Simulation summary

| compound | system | functional | N 2p share of the orbital emptied by vertical ionization [%] | H 1s share of the orbital emptied by vertical ionization [%] | C 2p share of the orbital emptied by vertical ionization [%] | root-mean-square radius of the orbital emptied by vertical ionization [Å] |
|---|---|---|---|---|---|---|
| gaseous SiMe(NMe2)3 | name: tris(dimethylamino)(methyl)silane | ωB97M-V//ωB97X-D3(BJ) | 69 | 17 | 8 | 2.3 |
| gaseous GeMe3(Me-amd) | name: (N,N'-dimethylacetamidinato)trimethylgermane | ωB97M-V//ωB97X-D3(BJ) | 82 | 10 | 6 | 1.9 |